Computed values

Crystal, System, Functional, Remark, "Infrared intensity (per cell, field normal to the surface) [km/mol]"
α-cristobalite SiO2(101) with a single-silanol density of 4.9 nm⁻², "band of the skeletal bend at CH bonded to two C and Hf (the lower in wavenumber of 2 such; 2 modes per cell) at the reacting site after the step O-H* + HfCp(NMe2)3 → O-Hf(C5H5)(NMe2)2* + HNMe2, in-plane cell area of 1.6 nm²", rev-vdW-DF2, not checked against measurements; the product may have lower forms, 0.3
Si(110) covered with hydrogen except at the reacting site, "band of the Ge-H stretch of GeH bonded to Ge and two Si (one mode per cell) at the reacting site after the step SiH4(g) → SiH3* + H* (at two bonded surface atoms (bare Ge and bare Ge)), in-plane cell area of 1.3 nm²", PBEsol, not checked against measurements; the product may have lower forms, 9.5
β-phase Si3N4 (0001) surface with areal densities of 6.0 NH2/nm² and 6.0 NH/nm², "band of the N-H stretch of weakly hydrogen-bonded NH bonded to Hf and Si (one mode per cell) at the reacting site after the step N-H* + Hf(NEtMe)4 → N-Hf(NEtMe)3* + HNEtMe, in-plane cell area of 1.5 nm²", PBEsol, not checked against measurements; the product may have lower forms, 6.4
hydroxyl-covered (0001) face of alpha-Al2O3 with 15.3 bridged OH groups/nm², "band of the bend of OH bonded to two Al (mixed with the bend of OH bonded to two Al and Mo; the 2nd highest in wavenumber of 4 such; 2 modes per cell) at the reacting site after the step O-H* + MoOCl4 → O-MoOCl3* + HCl, in-plane cell area of 1.4 nm²", rev-vdW-DF2, not checked against measurements; the product may have lower forms, 25
"hydroxylated m-HfO2(-111) surface (OH coverage: 2.3 nm⁻² terminal, 2.3 nm⁻² bridging)", "band of the bend of OH bonded to Hf (mixed with the torsion of OH bonded to Hf; 2 modes per cell) at the reacting site before the step Mo(CO)6 → Mo(CO)5* + CO, in-plane cell area of 1.3 nm²", PBEsol, "not checked against measurements; less sure, as it couples to atoms that were held", 42
bare (0001)-oriented Ru, "band of the bend of CH bonded to two C and Ru (mixed with the skeletal bend at CH bonded to two C and Ru; the 5th highest in wavenumber of 7 such; one mode per cell) at the reacting site after the step aniline → NHPh* + H* (aniline dissociates at a bond to H), in-plane cell area of 1.0 nm²", rev-vdW-DF2, not checked against measurements; the product may have lower forms, 0.2